ordered AlAs0.8Sb0.2 (Imm2) ((001)-plane biaxial strain: +3.6%) was studied in PET-MAD-S 1.6 (machine-learned potential), where its strain energy equals 18.14 meV/atom and its average in-plane normal stress (+ tensile, − compressive) equals 3.264 GPa.
SrMg4O5 (C2/m) (+1.5% biaxial strain in the (001) plane) was studied in PET-OMat-S (machine-learned potential), where its strain energy equals 3.209 meV/atom and its average in-plane normal stress (+ tensile, − compressive) equals 2.881 GPa.
RhTi (P4/mmm) (-3% axial strain in the [001] direction) was studied in r²SCAN (remark: doubtful), where its strain energy equals 3.255 meV/atom.
BaAs3 (C2/m) (-2% axial strain in the [001] direction) was studied in PET-OMAD-S (machine-learned potential), where its strain energy equals 1.705 meV/atom and its uniaxial normal stress (compression negative) equals -1.020 GPa.
Within r²SCAN, CoTa8 (I4/mmm) (-3% biaxial strain in (001), no Poisson relaxation) (remark: doubtful) is found to have a strain energy of 48.31 meV/atom.
AlSCl (R3m) (-0.8% uniaxial strain along [11-20]) was studied in PET-OMAD-S+D3(BJ) (machine-learned potential), where its strain energy equals 0.315 meV/atom and its uniaxial normal stress (compression negative) equals -0.618 GPa.
Within PET-OMat-S (machine-learned potential), USiS (P4/nmm) ((001)-plane biaxial strain: +0.8%) is found to have a strain energy of 2.174 meV/atom and an average in-plane normal stress (+ tensile, − compressive) of 2.252 GPa.
Within r²SCAN, Co2Zr8N (C2/m) (+1.2% axial strain in the [010] direction) is found to have a strain energy of 1.223 meV/atom and a uniaxial normal stress (compression negative) of 1.862 GPa.